We ran vdW-DF-cx on lithium silver titanium oxide (LiAg3Ti2O6) in #12 and found that its volume per atom is 12.1 Å³ per atom. We ran r2SCAN+rVV10 on PdAgBi intermetallic in #194 and found that its volume per atom is 19.8 Å³ per atom. We ran r²SCAN on nickel aluminum silicide (Ni2AlSi3) in #164 and found that its D_calc is 4.32 g cm⁻³, its energy relative to competing phases is 159 meV per atom, its E_coh is 4.80 eV atom⁻¹ and its Fermi-level density of states is 0.20 per eV per atom. We ran r²SCAN on iron tin boride (Fe5Sn2B) in #140 and found that its maximum local moment m_max is 2.59 Bohr magnetons, its μ0M is 1.32 T, its magnitude of the spin polarization at the Fermi level is 46 % and its magnetic energy difference ΔE = E_other − EFM (lowest-energy other order) is 15 meV per magnetic atom. We ran RPBE on a (001)-oriented surface of Sc4Rh3Sn intermetallic in #123 (remark: on the Sc side of (001), next to Rh and Sc) and found that its RPBE activation energy for N2* dissociation is 1.24 eV and its RPBE energy of N2 fragments coadsorbed on neighboring sites is -4.99 eV. When a neutral vacancy on the Al sublattice in scandium aluminum nitride (Sc6Al4N3) in #123 (Al-rich chemical potentials) is calculated with r²SCAN, the defect formation enthalpy ΔHf is 1.95 eV. We ran r²SCAN on NaLa7Ru3Rh4Si5 in #44 and found that its modulus of rigidity (G) is 26 GPa and its Young's modulus of elasticity is 65 GPa. We ran r²SCAN on scandium nickel aluminum germanide (Sc2NiAl4Ge2) in #139 and found that its magnetic moment per atom is 0.00 μB per atom. We ran the RPA on a reaction (on r2SCAN's orbitals) on palladium gold rhenium nitride (PdAuRe2N4) in #187 (reaction: release_N2) and found that its energy cost of N2 loss within the random-phase approximation (RPA) is -0.48 eV per molecule. We ran r²SCAN on MgCr3Se4 in I4/mmm (remark: the magnetic order is undecided) and found that its maximum local moment m_max is 3.68 Bohr magnetons, its μ0M is 0.32 T, its magnitude of the spin polarization at the Fermi level is 35 % and its magnetic energy difference ΔE = E_other − EFM (lowest-energy other order) is -4 meV per magnetic atom. We ran HSE on magnesium zinc fluoride (Mg2ZnF6) in #136 and found that its calculated Eg^dir is 8.27 eV. We ran r²SCAN on a (121)-oriented surface of LuCoGeO5 in #55 (without spin polarization) and found that its surface energy per unit area is 1.75 J/m².